Within HSE06, NaCl-type MgSe is found to have a theoretical E$_{g}$^dir of 3.52 eV. Experimentally, MgSe (zinc blende, F-43m) has a band gap of 4.05 eV (300 K).